First-principles data

Cu4Zn3Al2 in P-3m1, (10-10) surface, 14.3 Å film
functional: SOGGA
remark: doubtful: it includes the strain energy of another functional's geometry
surface energy σ: 1.39 J/m2

trigonal La2CaTe3 in P-3m1, no. 164, (10-10) surface, film 3.9 angstroms in thickness
functional: PET-OMAD-S (machine-learned potential)
surface energy σ: 0.76 J/m2

MgCu3Zn2 in P63/mmc, (10-10) surface, 3.6 Å film
functional: optPBE-vdW
remark: doubtful: it includes the strain energy of another functional's geometry
surface energy σ: 1.21 J/m2

monoclinic AlCu5Ni2Pt2 in C2, no. 5, (100) surface, film 6.3 angstroms in thickness
functional: HSE06
remark: doubtful: it includes the strain energy of another functional's geometry
surface energy σ: 1.52 J/m2